compound, space group, system, method, remark, result
surface-hydroxylated m-HfO₂(1̄11) (2.3 OH_t and 2.3 OH_br per nm²), -, "N atom (bonded to 2 C and Sn; N-C 1.44 to 1.45 Å, N-Sn 2.08 Å) of intact adsorbed Sn(NMe2)4, coverage 0.76 per nm²", r2SCAN ΔSCF on r2SCAN+rVV10 geometries, "not checked against measurements; at best metastable, as a reacted form is lower", N 1s core-electron binding energy shift (ΔCEBE) relative to N attached to 2 C and one Sn in gaseous Sn(N(CH3)2)4 -1.05 eV; initial-state contribution to the N 1s core-level shift relative to N bonded to 2 C and Sn in gas-phase Sn(NMe2)4 -0.16 eV; final-state component of the N 1s XPS shift relative to N with 2 C and Sn neighbors in gaseous tetrakis(dimethylamido)tin -0.89 eV
hydroxylated α-quartz SiO₂(101̄0) with 7.6 vicinal silanols nm⁻², -, "etch step (*O)Si(OH)3 + H2O(g) → *OH + Si(OH)4(g) (H2O breaking the last Si-O back bond, with a neighbouring group of the surface as the proton's relay; once the site has reacted with 2 H2O), 1.31 nm² cell", RPBE//r2SCAN+rVV10, not checked against measurements, reactant adsorption energy (negative if bound) -0.36 eV; energy of the separated products relative to the separated reactants -0.03 eV; energy of the separated products relative to the separated reactants for the best site found -0.10 eV; ΔE_rxn from isolated reactants to adsorbed products (before desorption) -0.16 eV; energy required to desorb the volatile reaction product 0.13 eV
"fluorinated α-Al2O3(0001), with 15.3 F per nm²", -, "ligand transfer F* + SiBr4 → Br* + SiFBr3, which hands Br to a top Al atom (originally bonded to 3 O and 3 F), 1.37 nm² cell", RPBE//r2SCAN+rVV10, r2SCAN+rVV10 missed its lab check on barriers; a higher saddle may lie on the way; a surface atom is also pulled from its site, "activation energy from the adsorbed state 2.50 eV; TS energy relative to separated reactants 2.69 eV; E_a,rev (from the adsorbed products) 0.79 eV; E_a,overall (largest rise from any state to a later one, incl. desorption) 2.69 eV"
4H-SiC, P6₃mc, "complex formed by magnesium replacing silicon and gallium replacing silicon, 4H polytype, charge -1, spin 1, on the hexagonal site of Si and the quasi-cubic site of Si, about C1 symmetry, nucleus: Ga with 4 C at 1.98 to 1.99 Å, part of the defect, 1.98 Å from the atom with the most spin", DD-PBE0 on HSE06 geometries, the ground state is unsure; the isotropic part lacks core polarization, ⁶⁹Ga isotropic hyperfine coupling -44.8 MHz; Ga-69 dipolar hyperfine constant A_dip (A∥ = A_iso + 2A_dip) 2.37 MHz
wurtzite AlN co-doped with Sr (8.33% of cation sites) and Zr (8.33% of cation sites), -, "stress-free, one quasi-random Al40Sr4Zr4N48 cell, uniform polarization reversal through the layered hexagonal structure", HSE06 on r2SCAN+rVV10 geometries, -, calculated band gap (at the transition state) 2.99 eV